Task: estimate the PBEsol, Reuss's bound at 300 K result for Mg5Rh6As6 (Im-3m).
Answer: Reuss bulk modulus at 300 K by PBEsol 114.7 GPa

Q: What does r2SCAN give for YBiCu2S4 (P3m1)?
A: The electronic permittivity is 11.11, the lowest optical vibration is 26 cm⁻¹, the highest vibration at Γ, with the longitudinal shift is 352 cm⁻¹ and the frequency of Cu in step with its own copies is 107 cm⁻¹.